At the rev-vdW-DF2 level, an ordered monolayer of the thiol C11H25NS (R-SH → RS* + ½ H2, R = 11-aminoundecyl) on clean Au(111) (packing density 5.49 molecules/nm², 2 per supercell) (remark: not checked against measurements; without the herringbone reconstruction) shows a work function of the uncoated surface of 5.47 eV.
At the r2SCAN+rVV10 on rev-vdW-DF2 geometries level, an ordered monolayer of the thiol C2H6S (R-SH → RS* + ½ H2, R = ethyl) on clean Cu(100) (packing density 5.26 molecules/nm², 2 per supercell) (remark: not checked against measurements) shows a work function of the uncoated surface of 4.66 eV.
According to BEEF-vdW on rev-vdW-DF2 geometries, an ordered monolayer of the thiol C18H38S (R-SH → RS* + ½ H2, R = octadecyl) on clean Ag(111) (packing density 5.56 molecules/nm², 2 per supercell) (remark: not checked against measurements) has a work function of the uncoated surface of 4.65 eV.
At the optB88-vdW on rev-vdW-DF2 geometries level, an ordered monolayer of the alkyne C12H5F17 (R-C≡CH → RCC* + ½ H2, R = 1H,1H,2H,2H-perfluorodecyl) on clean W(110) (packing density 2.83 molecules/nm², 1 per supercell) (remark: not checked against measurements; noisy by about 0.05 eV) shows a work function of the uncoated surface of 5.08 eV.
According to optB88-vdW on rev-vdW-DF2 geometries, an ordered monolayer of the thiol C6H5F9S (R-SH → RS* + ½ H2, R = 1H,1H,2H,2H-perfluorohexyl) on bare Mo(110) (3.58 molecules per nm², 1 per cell) (remark: not checked against measurements; noisy by about 0.05 eV) has a work function of the uncoated surface of 4.85 eV.
According to optB88-vdW on rev-vdW-DF2 geometries, an ordered monolayer of the thiol C10H5F17S (R-SH → RS* + ½ H2, R = 1H,1H,2H,2H-perfluorodecyl) on clean Ta(110) (packing density 3.26 molecules/nm², 1 per supercell) (remark: not checked against measurements; noisy by about 0.05 eV) has a work function of the uncoated surface of 4.97 eV.
At the optB88-vdW on rev-vdW-DF2 geometries level, an ordered monolayer of the amine C18H39N (R-NH2 → RNH2*, R = octadecyl) on bare (100) surface of TiN (packing density 3.74 molecules/nm², 1 per supercell) (remark: not checked against measurements; noisy by about 0.05 eV) shows a work function of the uncoated surface of 3.21 eV.
At the rev-vdW-DF2 level, an ordered monolayer of the amine C6H7N (R-NH2 → RNH2*, R = phenyl) on clean Ru(0001) (packing density 4.54 molecules/nm², 2 per supercell) (remark: not checked against measurements) shows a work function of the uncoated surface of 5.33 eV.
According to optB88-vdW on rev-vdW-DF2 geometries, an ordered monolayer of the thiol C4H10S (R-SH → RS* + ½ H2, R = butyl) on clean Rh(111) (packing density 4.6 molecules/nm², 2 per supercell) (remark: not checked against measurements; noisy by about 0.05 eV) has a work function of the uncoated surface of 5.47 eV.
At the optB88-vdW on rev-vdW-DF2 geometries level, an ordered monolayer of the amine C4H11N (R-NH2 → RNH2*, R = butyl) on bare Co(0001) (4.76 molecules per nm², 1 per cell) (remark: not checked against measurements; noisy by about 0.05 eV) shows a work function of the uncoated surface of 5.24 eV.